{"formula": "elementary step CH₃CH₂OH* → CH₂CH₂OH* + H* on Mo(110) precovered with 2.3 cyclopentadienyl groups per nm²", "case": "1.75 nm² surface supercell", "xc": "rev-vdW-DF2", "remark": "this method missed its lab check on clean surfaces' barriers; any barrier to entering the layer is left out", "energy of the activated complex relative to the reactant in the gas phase [eV]": 0.04}
{"formula": "the reaction CH3CH(CH3)OH* → CH3C(CH3)OH* + H* on Ru(0001) precovered with 2.0 CH2CHCHCH2 per nm²", "case": "1.02 nm² cell", "xc": "r2SCAN+rVV10//rev-vdW-DF2", "remark": "the same calculation in rev-vdW-DF2 missed its lab check on clean surfaces' barriers; any barrier to entering the layer is left out", "energy of the activated complex relative to the reactant in the gas phase [eV]": 0.06}